Formula & Space group & System & Method & Remark & Result \\
\hline
hafnon (hafnium(IV) silicate) & - & Ti replacing Hf next to Al replacing Si, defect charge +2, electron spin 3/2, point symmetry ~C1 & DD-PBE0 on HSE06 geometries & - & combined contribution of all aluminum atoms to the net spin magnetisation -0.01 electrons; combined contribution of all hafnium atoms to the net spin magnetisation -0.04 electrons; combined contribution of all oxygen atoms to the net spin magnetisation 3.09 electrons; combined contribution of all silicon atoms to the net spin magnetisation -0.01 electrons; combined contribution of all titanium atoms to the net spin magnetisation -0.04 electrons \\
surface-fluorinated wurtzite ZnO(10-10), θ(F) = 11.9 nm⁻² & - & reaction Zn(acnac)2* → Zn vacancy + Zn(acnac)2(g) (acnac = 4-iminopent-2-en-2-olate) at a top Zn atom (originally bonded to 4 F and 1 O), surface area of 1.34 nm² per cell & ωB97M-V//r2SCAN+rVV10 & not checked against measurements; the surface is metastable, as it has a lower form & desorption energy of the volatile etch product 3.04 eV \\
bare monoclinic WO3(001) & - & ordered monolayer of the phosphonic acid C7H9O3P (R-PO(OH)2 → RPO3H* + H*, R = benzyl, H* on a surface anion), 3.69 molecules per nm², 2 per cell & rev-vdW-DF2 & this kind of calculation missed its lab check; such changes were mostly too negative; protons moved, so the layer isn't quite the equation's product & surface-dipole contribution to the work function change on coating (vacuum-level step, no band bending) -1.79 eV \\
reaction AlCpI2* → AlI2* + (Cp)* on Al/Rh-terminated RhAl(110) & - & - & harmonic transition-state theory on r2SCAN+rVV10//rev-vdW-DF2 & the same calculation in rev-vdW-DF2 missed its lab check on barriers; a pose with a barely broken bond is lower; the barrier may be far too high, as the path may not begin at the reactant's lowest pose; only an estimate, as no saddle converged & log10 of the reverse rate constant in s⁻¹ at 300 °C, per site at unit coverages 10.3 \\
baddeleyite-type hafnium(IV) oxide & - & Lu replacing Hf next to In replacing Hf, charge -1, spin 1/2, about C1 symmetry, nucleus: O with 1 Hf at 2.10 Å, 1 Lu at 2.23 Å and 1 In at 2.28 Å, with the most spin & HSE06 & this charge is never the stable one & ¹⁷O HFC principal value Aii (lowest in magnitude) 80.0 MHz; intermediate-magnitude principal value of the ¹⁷O hyperfine tensor 81.6 MHz; largest-magnitude principal value of the ¹⁷O hyperfine tensor -290 MHz; core-polarisation term of the isotropic ¹⁷O HFCC 105 MHz \\
elemental ruthenium & P63/mmc & ordered Al-for-Ru substitution (1 per 16 Ru sites), cell formula Ru15Al, SG P-6m2, charge 0, tensile axis [0001], other σij = 0 & PBEsol & - & true stress in tension at 15% strain 35.7 GPa; true stress in tension at 17.5% strain 34.3 GPa \\
a shorted capacitor of polar (Pca21) Hf0.5Zr0.5O2 (001) between Si-ended CoSi2(001) electrodes & - & 8 cation planes thick, ordered alloy, fluorite-type CoSi2 strained to fit the film, abrupt single-domain model, polarization counted from cubic fluorite, with 1/2 O added and 1/2 H added for each outermost cation at its top interface, polarized toward the top interface, planes counted from the interface that the polarization points away from & r2SCAN+rVV10 & not checked against measurements; the electrode is strained by up to 5.1%; an electrode reconstructed & polar cation–anion off-centring along the film normal in cation layer 2 0.24 Å; polar cation–anion off-centring along the film normal in cation layer 3 0.25 Å; polar cation–anion off-centring along the film normal in cation layer 4 0.25 Å; polar cation–anion off-centring along the film normal in cation layer 5 0.25 Å; polar cation–anion off-centring along the film normal in cation layer 6 0.24 Å; polar cation–anion off-centring along the film normal in cation layer 7 0.25 Å \\
diamond cubic elemental silicon & Fd-3m & native Si interstitial next to a Ge substitutional, total magnetic moment 1 μB for q = +1 and 0 μB for q = 0, metastable configuration at q = +1 & HISS + one-dimensional multiphonon theory with HSE06 coupling & it has rearranged away from the named sites; one charge is never the lowest (negative U); from an extrapolated curve; other routes probably dominate; such values missed their lab check badly, and real capture can be far faster & direct nonradiative multiphonon electron capture cross section at T = 300 K, initial charge state +1 1.4e-19 cm² \\